First-principles data

compound  system  theory  remark  core-level Hf 4f7/2 binding-energy shift (relative to the substrate's own line) [eV]
OH-terminated m-HfO₂(001) (7.6 bridging OH nm⁻²)  surface Hf atom (bonded to 6 O, and to F of the adsorbate; 1.0 Å below the adsorbate-free surface's top heavy atom) beside reacted HF (split into F (on Hf) and H (on O)), coverage 0.95 per nm²  PBEsol ΔSCF on r2SCAN+rVV10 geometries  its lab check passed, but had no case like this; other products may be lower; less sure for a transition metal in a compound  0.41